AgTi₄ (space group I4/mmm), constrained to the AgAl₄ lattice | PET-OMat-S (machine-learned potential) | wavenumber of the lowest-lying optical phonon at the Brillouin zone centre (negative if imaginary) 102.1 cm^-1
AgGaSeTe (space group Cc), at 1.5 GPa | MACE-MPA-0 (machine-learned potential) | wavenumber of the lowest-lying optical phonon at the Brillouin zone centre (negative if imaginary) 26.42 cm^-1
S₃Se₃Si₂Ti (space group P3m1) | r2SCAN+D3(BJ) | wavenumber of the lowest-lying optical phonon at the Brillouin zone centre (negative if imaginary) 25.99 cm^-1
LaMg₂Sr (space group P4/mmm) | GGA-PBEsol | wavenumber of the lowest-lying optical phonon at the Brillouin zone centre (negative if imaginary) 79.80 cm^-1 | ab-plane electron-phonon resistivity at 300 K 44.94 μΩ-cm | c-axis electron-phonon resistivity at 300 K 87.47 μΩ-cm | λe-ph 0.423 | electron mean free path (EMFP) at 300 K 4.352 nm
LaO₄Sr (space group Cm), +0.75% biaxial strain parallel to (100) | PET-OMat-S (machine-learned potential) | wavenumber of the lowest-lying optical phonon at the Brillouin zone centre (negative if imaginary) 96.87 cm^-1
Co₂NbRh (space group P4/mmm) | HSE | wavenumber of the lowest-lying optical phonon at the Brillouin zone centre (negative if imaginary) 160.6 cm^-1
ZnSiN2 (space group R3m) | optB88-vdW | wavenumber of the lowest-lying optical phonon at the Brillouin zone centre (negative if imaginary) 161.8 cm^-1
ordered GaP₀.₈Sb₀.₂ (space group I4̄m2), constrained to the Ga₅As₄Sb lattice | r²SCAN | wavenumber of the lowest-lying optical phonon at the Brillouin zone centre (negative if imaginary) 60.13 cm^-1
GaInS₂Se (space group Cmc2₁) | r2SCAN+D3(BJ) | wavenumber of the lowest-lying optical phonon at the Brillouin zone centre (negative if imaginary) 39.48 cm^-1
AuIn₂LuO₆ (space group P1̄) | MACE-MPA-0 (machine-learned potential) | wavenumber of the lowest-lying optical phonon at the Brillouin zone centre (negative if imaginary) 57.73 cm^-1
MgHfF6 (space group R-3), on the lattice of MgTiF6 | GGA-PBEsol | wavenumber of the lowest-lying optical phonon at the Brillouin zone centre (negative if imaginary) 73.59 cm^-1
BaBiO₆P (space group P312) | MACE-MPA-0 (machine-learned potential) | wavenumber of the lowest-lying optical phonon at the Brillouin zone centre (negative if imaginary) 80.35 cm^-1